Calculated properties

Formula, Space group, System, Theory, Remark, Result, experiment
MoSeTe, P-3m1, "+3% biaxial strain in the (0001) plane, other dimensions held", PBE+D3(BJ), -, minimum optical phonon frequency ω_min at the Γ point (imaginary modes negative) 26.09 cm^-1, -
aluminum phosphide, P-6m2, -, LDA (VWN), -, DOS near EF (about ±0.2 eV) 0.304 states/eV per atom; Fermi-surface average of vF 11.56 10⁵ m/s, -
Cr2ZrTiN4, Pmm2, -, PET-OMat-S (machine-learned potential), -, volume per atom 9.9 Å³/atom, -
Mn2Mo2Ni4P3, Pmmn, -, DFT-PBE, -, lattice constant a 3.604 Å; unit-cell parameter b 12.85 Å; c lattice constant 5.693 Å, -
Al2N5Sc2Y, Imm2, -, AM05, -, electron effective mass m* 0.28 m_e, -
4H-silicon carbide, -, "initial structure: P63mc, variant 1", DFT-PBEsol, -, E_f -0.27 eV atom⁻¹, "formation enthalpy -66.6 kJ/mol, or -0.345 eV/atom (4H)"
Cl6PbZr, Pmma, -, DFT (r2SCAN), doubtful, DOS near EF (about ±0.4 eV) 0.312 states/eV per atom, -
HgSeTe2Zn2, I-4m2, -, MACE-MPA-0 (machine-learned potential), -, shear modulus (VRH average) 16.63 GPa; Young's modulus E in the Hill approximation 44.15 GPa; C11 71.78 GPa; C12 21.60 GPa; C13 36.31 GPa; C33 52.05 GPa, -
LaTaO4, P2/c, +0.5% uniaxial strain along [001], PBE0, -, calculated lowest direct bandgap 6.577 eV, -
ordered Si0.5Ge0.5, Ama2, -1.6% uniaxial deformation along [100], GFN1-xTB (tight binding), -, minimum optical phonon frequency ω_min at the Γ point (imaginary modes negative) 58.41 cm^-1, -
rock-salt CdTe, Fm-3m, +1% biaxial strain in the (001) plane, DFT-PBE, -, Fermi-surface average of vF 4.842 10⁵ m/s; E_strain 1.582 meV/atom; avg. in-plane stress (+ = tension) 0.857 GPa, -
Nb3Sc, P2/m, -, MACE-MPA-0 (machine-learned potential), -, E_f 0.08 eV atom⁻¹, -
La2O6ScTi, P4/mmm, -, DFT-PBE, -, net spin moment 0.04 μ_B/atom, -
2H-silicon, -, +2.4% uniaxial deformation along [1-100], modified Tersoff (force field), -, minimum optical phonon frequency ω_min at the Γ point (imaginary modes negative) 184.6 cm^-1, -
ordered Mg0.5Zn0.5SiN2, Pc, "+2.4% [010] uniaxial strain, lateral dimensions fixed", hybrid DFT (HSE06), -, calculated lowest direct bandgap 5.261 eV, -
ordered Mg2Sn0.5Si0.5O4, F-43m, -, DFT (LDA), -, minimum optical phonon frequency ω_min at the Γ point (imaginary modes negative) 161.7 cm^-1, -
SnWS2Se2, P2/m, -, DFT (LDA), -, volume per atom 20.9 Å³/atom, -
Ti3MoCo2, Fmm2, +3% uniaxial strain along [100], DFT-PBE, -, mean transverse strain ε_trans -0.807 %, -
beta-sodium disulfide, -, "biaxially strained by +3% in the (0001) plane, cell otherwise fixed", CHGNet 0.3.0 (machine-learned potential), -, E_strain 6.361 meV/atom; avg. in-plane stress (+ = tension) 1.369 GPa, -
ScNaF4, R-3m, +0.8% uniaxial strain along [0001], GLLB-SC, -, calculated lowest direct bandgap 10.57 eV, -
GaInO3, R-3, under biaxial strain of +1.2% in the (0001) plane, HSE06@PBE, -, calculated lowest direct bandgap 3.014 eV, "unstrained GaInO3 (β-Ga2O3 type, C2/m): band gap 3.3 eV (approximate)"
MnFe2PdNi2, Cm, -1.2% biaxial strain in the (001) plane, DFT-PBEsol, -, net spin moment 1.69 μ_B/atom, -
Ag3Ni, Pm-3m, -, DFT-PBE, -, minimum optical phonon frequency ω_min at the Γ point (imaginary modes negative) 107.8 cm^-1, -
Fe2MnNi2Pt3, Pmmm, -, rVV10, not the ground state; doubtful: it includes the strain energy of another functional's geometry, E_f -0.09 eV atom⁻¹, -